Computed values

Formula; Case; Method; Remark; Result
a-SiO2 with a surface OH coverage of 4.1 per nm²; "reaction O-H* + SiH2I2 → O-SiHI2* + H2 at a full inhibitor layer of (dimethylamino)trimethylsilane (bound by SiMe3(NMe2) + H* → SiC3H9* + C2H7N; 2.8 per nm²), less one molecule per cell,, 1.45 nm² cell"; r2SCAN+rVV10; "not checked against measurements; one patch of a glass that a learned potential made; the slab has a lower form"; "reaction energy from the separated reactants to the adsorbed products -0.78 eV; ΔE, separated reactants → separated products -0.72 eV"
amorphous MoO3 with 4.1 OH per nm² (a model of molybdenum's native oxide); "reaction O-H* + Ru(tmm)(CO)3 → O-Ru(CO)3(tmm·H)* (Ru(tmm)(CO)3 = tricarbonyl(trimethylenemethane)ruthenium) at a full inhibitor layer of bis(dimethylamino)dimethylsilane (bound by SiMe2(NMe2)2 + H* → SiC4H12N* + C2H7N; 2.0 per nm²), 1.46 nm² cell, gas at 10 Pa"; transition-state theory on r2SCAN+rVV10; "not checked against measurements; a structure isn't fully relaxed; from a constrained structure, not a true saddle; one patch of a glass that a learned potential made; with estimated vibrations"; "E_a(from adsorbed state, 250 °C) in the Arrhenius rate law 1.49 eV; log10(A / s⁻¹) for the reaction from the adsorbed state at 250 °C 13.2; lg(k/s⁻¹) for the reaction starting from the adsorbed state, 250 °C -1.2; log10 k_r (reverse reaction, k_r in s⁻¹) at 250 °C 3.3; log10(forward TOF / s⁻¹) at 250 °C, without the back reaction -10.3"
clean Ru(0001); "H2O adsorbed on a full inhibitor layer of 2,2,6,6-tetramethyl-3,5-heptanedione (enol) (bound by Hthd → C11H19O2* + ½ H2; 1.9 per nm²), 1.57 nm² cell, gas at 10 Pa"; transition-state theory on optB88-vdW//r2SCAN+rVV10; "r2SCAN+rVV10 missed its lab check on layers' densities and losses; the reference surface relaxed to a lower form"; log10 of the equilibrium site occupancy (fraction of sites) by the intact molecule at 250 °C, neglecting reactions -1.4
pristine TiN(100); "Mo(CO)6 adsorbed on a full inhibitor layer of butanal (bound by butanal → C4H7O* + ½ H2; 5.6 per nm²), 1.78 nm² cell"; transition-state theory on r2SCAN+rVV10; "not checked against measurements; with estimated vibrations"; "Arrhenius E_des for intact molecular desorption at 250 °C 0.44 eV; log10 A (s⁻¹), molecular desorption, 250 °C 16.4; log10 of the rate coefficient for molecular desorption in s⁻¹ at 150 °C 11.1; log10 of the rate coefficient for molecular desorption in s⁻¹ at 250 °C 12.2; log10 of the rate coefficient for molecular desorption in s⁻¹ at 350 °C 12.8"
clean W(110); "reaction Mo(PhEt)2 → C16H19Mo* + H* (by C-H scission; Mo(PhEt)2 = bis(ethylbenzene)molybdenum) at a full inhibitor layer of aniline (bound by aniline → C6H6N* + ½ H2; 2.7 per nm²), 1.48 nm² cell, gas at 10 Pa"; transition-state theory on r2SCAN+rVV10; "not checked against measurements; a structure isn't fully relaxed; with estimated vibrations"; log10 γ (γ = reaction probability per collision) at 250 °C -5.9
a-HfO2 with a surface OH coverage of 6.7 per nm²; reaction SiMe2(C2H4CF3)(NMe2) → SiMe2(C2H4CF3)* + NMe2* (SiMe2(C2H4CF3)(NMe2) = (dimethylamino)dimethyl(3,3,3-trifluoropropyl)silane), 1.19 nm² cell; HSE06-D3(BJ)//r2SCAN+rVV10; "r2SCAN+rVV10 missed its lab check on barriers; one patch of a glass that a learned potential made; other bonds change too; the saddle covers only part of the step"; "reaction barrier from the adsorbed state 0.96 eV; TS energy relative to separated reactants -0.48 eV"
hexagonal La2O3(0001) surface with a hydroxyl density of 10.0 OH/nm²; "MoCl5 adsorbed on a full inhibitor layer of butanethiol (bound by BuSH + OH* → C4H9S* + H2O; 5.8 per nm²), less one molecule per cell,, 1.20 nm² cell, gas at 10 Pa"; transition-state theory on HSE06-D3(BJ)//r2SCAN+rVV10; "not checked against measurements; its electronic state is in doubt; the slab has a lower form; the surface has many forms, and lower ones may exist; with estimated vibrations"; log10 of the equilibrium site occupancy (fraction of sites) by the intact molecule at 400 °C, neglecting reactions -7.8
native oxide of tungsten, modeled as amorphous WO3 with 4.1 OH per nm²; reaction O-H* + MoCl5 → O-MoCl4* + HCl, 1.46 nm² cell; r2SCAN+rVV10; "not checked against measurements; one patch of a glass that a learned potential made"; E(separated products) − E(separated reactants), with the surface annealed -0.74 eV
wurtzite CoO(0001) with 5.7 bridging OH per nm² (a model of native cobalt oxide); "MoO2Cl2 adsorbed on a full inhibitor layer of butylphosphonic acid (bound by BuPO3H2 → PC4H10O3* + H*; 2.8 per nm²), 1.40 nm² cell"; HSE06-D3(BJ)//r2SCAN+rVV10; "not checked against measurements; includes a rearrangement of the surface"; molecular adsorption energy (negative if bound) -1.28 eV
(OH + H)/Si(100)-(2×1) (1 OH and 1 H per dimer, all OH on the same side of the row); tricarbonyl(trimethylenemethane)ruthenium adsorbed, 1.18 nm² cell; r2SCAN+rVV10; -; "change in the cell's dipole moment on adsorption (positive if its positive end points outward) -0.05 e Å; ZPE correction to the adsorption energy 0.03 eV; entropy change on adsorption (harmonic approximation, 250 °C, 1 bar) -179 J/(mol K)"
amorphous Al2O3 with 7.2 OH per nm²; "reaction O-[C4H12NSi]* + HfCl4 → O-HfCl3* + [C4H12NSi]Cl at a full inhibitor layer of bis(dimethylamino)dimethylsilane (bound by SiMe2(NMe2)2 + H* → SiC4H12N* + C2H7N; 1.8 per nm²), 1.11 nm² cell, gas at 10 Pa"; transition-state theory on r2SCAN+rVV10; "not checked against measurements; an unconfirmed saddle; one patch of a glass that a learned potential made; the separated products may be too high; the slab has a lower form; with estimated vibrations"; "log10 of the site-normalised net rate (s⁻¹) at 250 °C, parallel reactions not considered -7.6; log10 of the site-normalised net rate (s⁻¹) at 350 °C, parallel reactions not considered -5.9"
bare Cu(110); "reaction HfCl4 → HfCl3* + Cl* at a full inhibitor layer of (dimethylamino)trimethylsilane (bound by SiMe3(NMe2) → SiC5H14N* + ½ H2; 1.9 per nm²), 1.08 nm² cell, gas at 10 Pa"; transition-state theory on r2SCAN+rVV10; "not checked against measurements; a product has no bond to the surface, and might desorb; from a constrained structure, not a true saddle; the inhibitors move aside, over an unknown barrier; the product can fall back, so it assumes a further step that takes 1 s; with estimated vibrations"; "log10 of the site-normalised net rate (s⁻¹) at 150 °C, parallel reactions not considered -3.0; log10 of the site-normalised net rate (s⁻¹) at 250 °C, parallel reactions not considered -4.4; log10 of the site-normalised net rate (s⁻¹) at 350 °C, parallel reactions not considered -5.7"
bare β-Mo2N(001); tetrakis(dimethylamido)hafnium adsorbed, 1.44 nm² cell; transition-state theory on r2SCAN+rVV10; "not checked against measurements; r2SCAN+rVV10's magnetism here may be an artefact; the slab has a lower form"; "Arrhenius E_des for intact molecular desorption at 250 °C 4.05 eV; log10 A (s⁻¹), molecular desorption, 250 °C 23.6; log10 of the rate coefficient for molecular desorption in s⁻¹ at 150 °C -24.6; log10 of the rate coefficient for molecular desorption in s⁻¹ at 250 °C -15.4; log10 of the rate coefficient for molecular desorption in s⁻¹ at 350 °C -9.1; log10 of the rate coefficient for molecular desorption in s⁻¹ at 450 °C -4.6"
bare C54-phase TiSi2(001); "reaction [C2H5O]* + MoCl5 → Cl* + [C2H5O]MoCl4 at a full inhibitor layer of ethanol (bound by EtOH → C2H5O* + H*; 5.1 per nm²), 1.57 nm² cell, gas at 10 Pa"; transition-state theory on optB88-vdW//r2SCAN+rVV10; "not checked against measurements; an unconfirmed saddle; the adsorbed precursor is ionized, so this holds only at about one per cell; the separated products may be too high; the slab has a lower form; with estimated vibrations"; "log10 of the site-normalised net rate (s⁻¹) at 250 °C, parallel reactions not considered 2.4; log10 of the site-normalised net rate (s⁻¹) at 400 °C, parallel reactions not considered 1.5; log10 of the site-normalised net rate (s⁻¹) at 550 °C, parallel reactions not considered 0.8"
clean Mo(110); "reaction AlCl3 → AlCl* + Cl* + Cl* at a full inhibitor layer of butanethiol (bound by BuSH → C4H9S* + ½ H2; 5.9 per nm²), 1.54 nm² cell, gas at 10 Pa"; transition-state theory on r2SCAN+rVV10; "not checked against measurements; from a constrained structure, not a true saddle; the inhibitors move aside, over an unknown barrier; the product can fall back, so it assumes a further step that takes 1 s; the top may be a constrained point on the way into the layer; with estimated vibrations"; "log10 of the site-normalised net rate (s⁻¹) at 150 °C, parallel reactions not considered -19.6; log10 of the site-normalised net rate (s⁻¹) at 250 °C, parallel reactions not considered -15.9; log10 of the site-normalised net rate (s⁻¹) at 350 °C, parallel reactions not considered -15.0"
non-crystalline RuO2 skin on Ru(0001) carrying 3.8 OH groups per nm² (native oxide of ruthenium, modelled); "reaction C5H7O2* + H2O → Hacac + OH* at a full inhibitor layer of acetylacetone (enol) (bound by Hacac + OH* → C5H7O2* + H2O; 2.5 per nm²), 1.57 nm² cell"; r2SCAN+rVV10; "this method missed its lab check on layers' densities and losses; one patch of a glass that a learned potential made"; "ΔE, separated reactants → separated products 0.62 eV; E(separated products) − E(separated reactants), with the surface annealed 0.48 eV"
OH-terminated 4H-SiC(0001) (one OH per surface Si atom); tricarbonyl(2,3-dimethylbutadiene)ruthenium adsorbed, 0.98 nm² cell, gas at 10 Pa; transition-state theory on HSE06-D3(BJ)//r2SCAN+rVV10; "not checked against measurements; on the hexagonally stacked one of this polytype's two terraces"; log10 of the equilibrium site occupancy (fraction of sites) by the intact molecule at 250 °C, neglecting reactions -9.0
a-InGaZnO4 with a surface OH coverage of 6.9 per nm²; reaction O-H* + Ru(PhEt)(Et-chd) → O-Ru(PhEt)(Et-chd·H)* (Ru(PhEt)(Et-chd) = (1-ethyl-1,4-cyclohexadiene)(ethylbenzene)ruthenium), 1.16 nm² cell, gas at 10 Pa; transition-state theory on optB88-vdW//r2SCAN+rVV10; "r2SCAN+rVV10 missed its lab check on sticking probabilities; a lower path may exist; crowded by its periodic images; one patch of a glass that a learned potential made; the slab has a lower form"; "E_a(from adsorbed state, 250 °C) in the Arrhenius rate law 1.00 eV; lg(k/s⁻¹) for the reaction starting from the adsorbed state, 250 °C 2.3; log10 k_r (reverse reaction, k_r in s⁻¹) at 250 °C 5.9; log10(forward TOF / s⁻¹) at 250 °C, without the back reaction 0.2"
clean c-TaN(100), distorted; "HfCl4 adsorbed on a full inhibitor layer of acetic acid (bound by AcOH → C2H3O2* + ½ H2; 5.2 per nm²), 1.54 nm² cell"; r2SCAN+rVV10; "its electronic state is in doubt; the ideal slab's distortion is peculiar to this cell"; "nearest-neighbour distance from the molecule's Hf to inhibitor H 3.22 angstrom; z(Hf, precursor) − z(top heavy atom, undisturbed layer) 3.5 angstrom; adsorbate net charge from Bader analysis -0.16 e"
amorphous Si3N4 with 4.3 NH2 and 4.3 NH per nm², carrying the product of N-H* + Ru(cymene)(chd) → N-Ru(cymene)(chd·H)*; reaction Ru(cymene)(chd·H)* + H2 → RuH(cymene)(chd·H)* + H* (with that H on an atom that held the fragment), 1.16 nm² cell, gas at 10 Pa; transition-state theory on optB88-vdW//r2SCAN+rVV10; "not checked against measurements; a lower path may exist; its edge-sharing tetrahedra may be unusually reactive; one patch of a glass that a learned potential made; the product can fall back, so it assumes a further step that takes 1 s; the reference surface relaxed to a lower form; the slab has a lower form; the surface rearranged as it relaxed; with estimated vibrations"; "log10 of the site-normalised net rate (s⁻¹) at 150 °C, parallel reactions not considered -15.8; log10 of the site-normalised net rate (s⁻¹) at 250 °C, parallel reactions not considered -14.9; log10 of the site-normalised net rate (s⁻¹) at 350 °C, parallel reactions not considered -14.4; log10 of the site-normalised net rate (s⁻¹) at 450 °C, parallel reactions not considered -14.0"
bare TiC(100); bis(ethylcyclopentadienyl)ruthenium adsorbed, 1.21 nm² cell, gas at 10 Pa; transition-state theory on optB88-vdW//r2SCAN+rVV10; not checked against measurements; log10 of the equilibrium site occupancy (fraction of sites) by the intact molecule at 250 °C, neglecting reactions -4.4
bare Ru(10-10) versus amorphous SiO2 with 4.1 OH per nm²; initial uptake of RuO4 with no inhibitor, precursor at 10 Pa; transition-state theory on rev-vdW-DF2//r2SCAN+rVV10 (no better than guessing on published processes); "this method missed its lab check on sticking probabilities; first steps on ideal surfaces, not a film's selectivity; one patch of a glass that a learned potential made; the limits are for a further step that takes 1 s or no time; the slab has a lower form; this approach missed its lab check on selectivity; uptake on Ru(10-10) may be too high"; "lower bound on the uptake rate on Ru(10-10) relative to that on SiO2 at 150 °C, as log10 12.2; lower bound on the uptake rate on Ru(10-10) relative to that on SiO2 at 250 °C, as log10 10.7; lower bound on the uptake rate on Ru(10-10) relative to that on SiO2 at 350 °C, as log10 9.6; upper limit of the log10 uptake-rate ratio Ru(10-10)/SiO2 at 150 °C 24.7; upper limit of the log10 uptake-rate ratio Ru(10-10)/SiO2 at 250 °C 23.1; upper limit of the log10 uptake-rate ratio Ru(10-10)/SiO2 at 350 °C 21.9"
Si0.5Ge0.5(100) surface in which each Si–Ge dimer has OH on Si and H on Ge, with the OH alternating between the two sides of the row; bis(ethylcyclopentadienyl)ruthenium adsorbed, 1.22 nm² cell; r2SCAN+rVV10; one random arrangement of the alloy; nearest-neighbour distance from the molecule's C to surface H 2.09 angstrom
(0001)-oriented wurtzite ZnO with a hydroxyl-terminated surface carrying 5.6 bridged OH groups/nm²; reaction MoF6 → MoF5* + F*, 1.08 nm² cell; rev-vdW-DF2//r2SCAN+rVV10; "not checked against measurements; other bonds change too; the polar slab has an unscreened field"; reaction energy from the separated reactants to the adsorbed products -3.03 eV
hydroxylated monoclinic ZrO2(-111), with 4.5 bridging OH per nm²; reaction Ru(C6H6)(chd) → Ru(C6H6)* + chd (Ru(C6H6)(chd) = (benzene)(1,3-cyclohexadiene)ruthenium), 1.33 nm² cell; ωB97M-V//r2SCAN+rVV10; not checked against measurements; "reaction energy from the separated reactants to the adsorbed products 0.35 eV; ΔE, separated reactants → separated products 1.11 eV; E(separated products) − E(separated reactants), with the surface annealed 0.83 eV; energy required to desorb the gaseous product 0.77 eV"
clean Ta(110); "reaction Ru(EtCp)2 → C14H17Ru* + H* (by C-H scission; Ru(EtCp)2 = bis(ethylcyclopentadienyl)ruthenium), 1.23 nm² cell"; RPBE//r2SCAN+rVV10; "r2SCAN+rVV10 missed its lab check on barriers; the adsorbed molecule has a nearly broken bond"; reaction barrier from the adsorbed state 0.93 eV
a-TiO2 with a surface OH coverage of 4.1 per nm²; "TiCl4 adsorbed on a full inhibitor layer of (dimethylamino)trimethylsilane (bound by SiMe3(NMe2) + H* → SiC3H9* + C2H7N; 3.4 per nm²), less one molecule per cell,, 1.46 nm² cell"; rev-vdW-DF2//r2SCAN+rVV10; "not checked against measurements; includes a rearrangement of the surface; it binds more strongly between the inhibitors; one patch of a glass that a learned potential made"; molecular adsorption energy (negative if bound) -0.68 eV
clean WC(0001) (W-terminated); "reaction [C6H5N]H* + Hf(NMe2)4 → [C6H5N]Hf(NMe2)3* + HNMe2 (Hf(NMe2)4 = tetrakis(dimethylamido)hafnium) at a full inhibitor layer of aniline (bound by aniline → C6H6N* + ½ H2; 3.4 per nm²), 0.88 nm² cell"; optB88-vdW//r2SCAN+rVV10; "not checked against measurements; the layer has a lower form"; "TS energy relative to separated reactants -0.83 eV; reaction energy from the separated reactants to the adsorbed products -1.81 eV; ΔE, separated reactants → separated products -0.84 eV"
pristine NiSi(010) in the Pnma setting, where b is the smallest lattice parameter; "reaction [C4H9S]* + MoCl5 → Cl* + [C4H9S]MoCl4 at a full inhibitor layer of butanethiol (bound by BuSH → C4H9S* + H*; 4.4 per nm²), 1.13 nm² cell, gas at 10 Pa"; transition-state theory on r2SCAN+rVV10; "not checked against measurements; each molecule is taken to wait as the bound ion; from a constrained structure, not a true saddle; the products lie above the transition state; the slab has a lower form; with estimated vibrations"; log10 γ (γ = reaction probability per collision) at 400 °C -2.9